First-principles data

rutile titania, substitutional potassium impurity at the titanium site, at the chemical-potential limit giving the lowest formation energy, Δμ(K) = -3.1 eV, Δμ(Ti) = -7.76 eV (elemental references) by r2SCAN with HSE06 band edges (remark: not converged with the cell's size; not checked against measurements) -> formation energy in the +1 charge state with the Fermi level at the valence band maximum 6.40 eV, formation energy in the 0 charge state with the Fermi level at the valence band maximum 7.39 eV, formation energy in the -1 charge state with the Fermi level at the valence band maximum 7.50 eV, formation energy in the -3 charge state with the Fermi level at the valence band maximum 9.55 eV, formation energy ΔEf with the Fermi level at the center of the bandgap 4.48 eV
zinc-blende InP, platinum-on-indium substitution (PtIn), best-case growth conditions for incorporation, μ_Pt = -1.37 eV and μ_In = -0.2 eV with the elemental standard states as zero by r2SCAN+rVV10 with HSE06 band edges (remark: the defect may not keep this charge in a larger cell; not checked against measurements) -> formation energy in the -3 charge state with the Fermi level at the valence band maximum 7.21 eV
Ge-I, interstitial chlorine (Clᵢ), dopant-favourable growth limit, μ_Cl − μ_Cl(elemental) = -1.37 eV by r2SCAN with HSE06 band edges + a hydrogenic model with r2SCAN's band mass (remark: an unsure finite-size correction; a lower state may be missing; not checked against measurements) -> formation energy in the 0 charge state with the Fermi level at the valence band maximum 3.65 eV
3C-SiC, palladium-on-silicon substitution (PdSi), best-case growth conditions for incorporation, μ_Pd = -0.73 eV and μ_Si = -0.59 eV with the elemental standard states as zero by r2SCAN with HSE06 band edges (remark: not checked against measurements) -> formation energy in the +2 charge state with the Fermi level at the valence band maximum 3.69 eV, formation energy in the +1 charge state with the Fermi level at the valence band maximum 4.43 eV, formation energy in the 0 charge state with the Fermi level at the valence band maximum 5.66 eV, formation energy in the -1 charge state with the Fermi level at the valence band maximum 7.42 eV, formation energy in the -2 charge state with the Fermi level at the valence band maximum 10.23 eV, formation energy ΔEf with the Fermi level at the center of the bandgap 5.54 eV
cubic ZnSe, ruthenium-on-zinc substitution (RuZn), best-case growth conditions for incorporation, μ_Ru = 0 eV and μ_Zn = -0.92 eV with the elemental standard states as zero by r2SCAN with HSE06 band edges (remark: not checked against measurements) -> formation energy in the +2 charge state with the Fermi level at the valence band maximum 0.85 eV, formation energy in the +1 charge state with the Fermi level at the valence band maximum 1.34 eV, formation energy in the 0 charge state with the Fermi level at the valence band maximum 2.46 eV, formation energy in the -1 charge state with the Fermi level at the valence band maximum 4.20 eV, formation energy ΔEf with the Fermi level at the center of the bandgap 2.46 eV
ordered InAs₀.₂₅P₀.₇₅ (P4̄3m, No. 215), interstitial aluminum (Alᵢ), alloy with ordered site occupancies, growth conditions best suited to forming the defect, μ_Al − μ_Al(elemental) = -0.76 eV by r2SCAN+rVV10 with HSE06 band edges (remark: a lower state may be missing; not checked against measurements) -> formation energy in the +2 charge state with the Fermi level at the valence band maximum 1.30 eV, formation energy in the +1 charge state with the Fermi level at the valence band maximum 2.33 eV
molybdenite (MoS₂) (P6₃/mmc, No. 194), ruthenium-on-molybdenum substitution (RuMo), μi = μi(pure element) for every species by HSE (remark: a lower state may be missing; a hybrid suits this metal reservoir poorly; not checked against measurements) -> formation energy in the -1 charge state with the Fermi level at the valence band maximum 3.98 eV
zirconium oxide ZrO₂ (Pca2₁, No. 29), interstitial argon (Arᵢ), μi = μi(pure element) for every species by HSE (remark: a lower state may be missing; the guest may have taken a host atom's site; not checked against measurements) -> formation energy in the +2 charge state with the Fermi level at the valence band maximum 3.48 eV
magnesium oxide MgO (Fm3̄m, No. 225), strontium-on-magnesium substitution (SrMg), best-case growth conditions for incorporation, μ_Sr = -0.08 eV and μ_Mg = -0.11 eV with the elemental standard states as zero by r2SCAN with HSE06 band edges + a polaron self-interaction correction (remark: not checked against measurements) -> formation energy in the +1 charge state with the Fermi level at the valence band maximum 2.27 eV
zinc-blende GaSb (F-43m), Ni on Ga's site, in the growth that favours it most, with chemical potentials relative to the elements of -0.53 eV for Ni and -0.37 eV for Ga by r2SCAN+rVV10 with HSE06 band edges (remark: an unsure finite-size correction; not checked against measurements) -> formation energy in the 0 charge state with the Fermi level at the valence band maximum 1.71 eV, formation energy in the -2 charge state with the Fermi level at the valence band maximum 2.54 eV, formation energy in the -3 charge state with the Fermi level at the valence band maximum 3.73 eV
calcium fluoride CaF₂ (Fm3̄m, No. 225), lithium-on-calcium substitution (LiCa), best-case growth conditions for incorporation, μ_Li = -5.26 eV and μ_Ca = -10.54 eV with the elemental standard states as zero by r2SCAN with HSE06 band edges (remark: not checked against measurements) -> formation energy in the +1 charge state with the Fermi level at the valence band maximum 1.98 eV, formation energy in the 0 charge state with the Fermi level at the valence band maximum 2.48 eV, formation energy in the -1 charge state with the Fermi level at the valence band maximum 3.96 eV, formation energy ΔEf with the Fermi level at the center of the bandgap -0.76 eV
cubic BAs (F4̄3m, No. 216), germanium-on-arsenic substitution (GeAs), best-case growth conditions for incorporation, μ_Ge = -0.18 eV and μ_As = 0 eV with the elemental standard states as zero by r2SCAN with HSE06 band edges + a hydrogenic model with r2SCAN's band mass (remark: not checked against measurements) -> formation energy in the 0 charge state with the Fermi level at the valence band maximum 1.69 eV
argutite (GeO₂), molybdenum-on-germanium substitution (MoGe), best-case growth conditions for incorporation, μ_Mo = -0.89 eV and μ_Ge = 0 eV with the elemental standard states as zero by r2SCAN with HSE06 band edges (remark: not checked against measurements) -> formation energy in the +2 charge state with the Fermi level at the valence band maximum -2.74 eV, formation energy in the +1 charge state with the Fermi level at the valence band maximum -1.72 eV, formation energy in the 0 charge state with the Fermi level at the valence band maximum 1.04 eV, formation energy in the -1 charge state with the Fermi level at the valence band maximum 5.07 eV, formation energy ΔEf with the Fermi level at the center of the bandgap 0.16 eV
ordered Hf₀.₅Zr₀.₅O₂ (P1̄, No. 2), interstitial arsenic (Asᵢ), alloy with ordered site occupancies, growth conditions best suited to forming the defect, μ_As − μ_As(elemental) = 0 eV by r2SCAN with HSE06 band edges (remark: a lower state may be missing; an unsure finite-size correction; not checked against measurements) -> formation energy in the +5 charge state with the Fermi level at the valence band maximum -6.16 eV, formation energy in the +4 charge state with the Fermi level at the valence band maximum -4.12 eV
yttrium aluminum garnet (Y₃Al₅O₁₂), interstitial tantalum (Taᵢ), μi = μi(pure element) for every species by HSE (remark: a lower state may be missing; an unsure finite-size correction; a hybrid suits this metal reservoir poorly; not checked against measurements) -> formation energy in the +5 charge state with the Fermi level at the valence band maximum -11.62 eV
B-Ta₂O₅, hafnium-on-tantalum substitution (HfTa), best-case growth conditions for incorporation, μ_Hf = -9.21 eV and μ_Ta = -8.07 eV with the elemental standard states as zero by r2SCAN with HSE06 band edges + a polaron self-interaction correction (remark: not checked against measurements) -> formation energy in the 0 charge state with the Fermi level at the valence band maximum 2.13 eV
alpha-Al₂O₃ (R3̄c, No. 167), bromine-on-oxygen substitution (BrO), best-case growth conditions for incorporation, μ_Br = -1.67 eV and μ_O = -5.51 eV with the elemental standard states as zero by r2SCAN with HSE06 band edges (remark: not checked against measurements) -> formation energy in the +2 charge state with the Fermi level at the valence band maximum 0.70 eV, formation energy in the +1 charge state with the Fermi level at the valence band maximum 1.26 eV, formation energy in the -1 charge state with the Fermi level at the valence band maximum 16.87 eV, formation energy ΔEf with the Fermi level at the center of the bandgap 5.31 eV
alpha-SnO (P4/nmm, No. 129), tantalum-on-tin substitution (TaSn), best-case growth conditions for incorporation, μ_Ta = -3.77 eV and μ_Sn = 0 eV with the elemental standard states as zero by r2SCAN+rVV10 with HSE06 band edges (remark: an unsure finite-size correction; not checked against measurements) -> formation energy in the +2 charge state with the Fermi level at the valence band maximum 3.24 eV, formation energy in the +1 charge state with the Fermi level at the valence band maximum 3.40 eV, formation energy ΔEf with the Fermi level at the center of the bandgap 3.51 eV
trigonal Te, interstitial copper (Cuᵢ), dopant-favourable growth limit, μ_Cu − μ_Cu(elemental) = -0.14 eV by r2SCAN+rVV10 with HSE06 band edges (remark: an unsure finite-size correction; a lower state may be missing; not checked against measurements) -> formation energy in the +1 charge state with the Fermi level at the valence band maximum 0.49 eV, formation energy in the -1 charge state with the Fermi level at the valence band maximum 2.01 eV, formation energy ΔEf with the Fermi level at the center of the bandgap 0.80 eV
ZB InAs, oxygen-on-arsenic substitution (OAs), best-case growth conditions for incorporation, μ_O = -3.19 eV and μ_As = -0.72 eV with the elemental standard states as zero by r2SCAN+rVV10 with HSE06 band edges (remark: not checked against measurements) -> formation energy in the +1 charge state with the Fermi level at the valence band maximum 1.33 eV, formation energy in the -1 charge state with the Fermi level at the valence band maximum 2.70 eV, formation energy ΔEf with the Fermi level at the center of the bandgap 1.55 eV
zinc-blende GaAs (F-43m), interstitial Al, with the pure elements as reservoirs by HSE (remark: a lower state may be missing; not checked against measurements) -> formation energy in the +3 charge state with the Fermi level at the valence band maximum 1.16 eV
B-Nb₂O₅, carbon-on-oxygen substitution (CO), 2-coordinate 8f site with Nb neighbors at d_mean = 1.94 Å, in the growth limit that most favors the defect, μ_C = 0 eV and μ_O = -3.19 eV taking the pure elements as zero by r2SCAN with HSE06 band edges (remark: not checked against measurements) -> formation energy in the +4 charge state with the Fermi level at the valence band maximum -8.23 eV, formation energy in the +3 charge state with the Fermi level at the valence band maximum -4.74 eV, formation energy in the +2 charge state with the Fermi level at the valence band maximum -2.03 eV, formation energy in the +1 charge state with the Fermi level at the valence band maximum 1.04 eV, formation energy in the 0 charge state with the Fermi level at the valence band maximum 4.37 eV, formation energy in the -1 charge state with the Fermi level at the valence band maximum 8.00 eV
Si₂CN₄ (Aea2, No. 41), interstitial aluminum (Alᵢ), μ_Al − μ_Al(elemental) = -3.26 eV by r2SCAN with HSE06 band edges (remark: a lower state may be missing; the host itself is unstable; the chemical potentials are unsure; the defect may not keep this charge in a larger cell; an unsure finite-size correction; not checked against measurements) -> formation energy in the -5 charge state with the Fermi level at the valence band maximum 30.44 eV
t-HfO₂, carbon-on-oxygen substitution (CO), best-case growth conditions for incorporation, μ_C = 0 eV and μ_O = -4.55 eV with the elemental standard states as zero by r2SCAN with HSE06 band edges (remark: an unsure finite-size correction; not checked against measurements) -> formation energy in the +6 charge state with the Fermi level at the valence band maximum -16.31 eV, formation energy ΔEf with the Fermi level at the center of the bandgap 2.79 eV
tungsten oxide WO₃ (P2₁/c, No. 14), interstitial lithium (Liᵢ), dopant-favourable growth limit, μ_Li − μ_Li(elemental) = -2.71 eV by r2SCAN with HSE06 band edges + a hydrogenic model with r2SCAN's band mass (remark: a lower state may be missing; not checked against measurements) -> formation energy in the 0 charge state with the Fermi level at the valence band maximum 0.43 eV
h-BN, cobalt-on-boron substitution (CoB), best-case growth conditions for incorporation, μ_Co = 0 eV and μ_B = -1.77 eV with the elemental standard states as zero by r2SCAN+rVV10 with HSE06 band edges (remark: not converged with the cell's size; not checked against measurements) -> formation energy in the +1 charge state with the Fermi level at the valence band maximum 3.19 eV, formation energy in the 0 charge state with the Fermi level at the valence band maximum 4.78 eV, formation energy in the -1 charge state with the Fermi level at the valence band maximum 7.71 eV, formation energy in the -2 charge state with the Fermi level at the valence band maximum 12.89 eV, formation energy ΔEf with the Fermi level at the center of the bandgap 4.78 eV
CuAu-ordered Ga₀.₅Al₀.₅As, oxygen-on-arsenic substitution (OAs), atomically ordered alloy, growth limit most favourable to defect formation, oxygen and arsenic chemical potentials of -5.28 and -0.9 eV, respectively, measured from the elements by r2SCAN with HSE06 band edges (remark: not checked against measurements) -> formation energy in the +1 charge state with the Fermi level at the valence band maximum 1.96 eV, formation energy in the -1 charge state with the Fermi level at the valence band maximum 4.12 eV, formation energy in the -2 charge state with the Fermi level at the valence band maximum 6.30 eV, formation energy ΔEf with the Fermi level at the center of the bandgap 2.89 eV
zinc indium gallium oxide ZnInGaO₄ (R3m, No. 160), interstitial manganese (Mnᵢ), dopant-favourable growth limit, μ_Mn − μ_Mn(elemental) = -0.93 eV by r2SCAN with HSE06 band edges (remark: a lower state may be missing; not checked against measurements) -> formation energy in the +2 charge state with the Fermi level at the valence band maximum -3.02 eV
cadmoselite (CdSe), carbon-on-selenium substitution (CSe), best-case growth conditions for incorporation, μ_C = 0 eV and μ_Se = -1.45 eV with the elemental standard states as zero by r2SCAN+rVV10 with HSE06 band edges (remark: an unsure finite-size correction; not checked against measurements) -> formation energy in the +4 charge state with the Fermi level at the valence band maximum 5.05 eV
orthorhombic Ta₃N₅, interstitial boron (Bᵢ), μ_B − μ_B(elemental) = -1.73 eV by r2SCAN with HSE06 band edges + a hydrogenic model with r2SCAN's band mass (remark: a lower state may be missing; not checked against measurements) -> formation energy in the +2 charge state with the Fermi level at the valence band maximum -1.17 eV, formation energy in the +1 charge state with the Fermi level at the valence band maximum 1.09 eV, formation energy in the 0 charge state with the Fermi level at the valence band maximum 3.36 eV
2H-WS₂, interstitial ruthenium (Ruᵢ), μi = μi(pure element) for every species by HSE (remark: a lower state may be missing; a hybrid suits this metal reservoir poorly; not checked against measurements) -> formation energy in the -2 charge state with the Fermi level at the valence band maximum 5.40 eV
ordered Sc₀.₁₂₅Al₀.₈₇₅N (Cm, No. 8), lanthanum-on-scandium substitution (LaSc), atomically ordered alloy, growth limit most favourable to defect formation, lanthanum and scandium chemical potentials of -0.42 and -1.7 eV, respectively, measured from the elements by r2SCAN with HSE06 band edges (remark: the host itself is unstable; the chemical potentials are unsure; not checked against measurements) -> formation energy in the 0 charge state with the Fermi level at the valence band maximum 2.26 eV, formation energy in the -1 charge state with the Fermi level at the valence band maximum 7.77 eV, formation energy in the -2 charge state with the Fermi level at the valence band maximum 13.55 eV, formation energy ΔEf with the Fermi level at the center of the bandgap 2.26 eV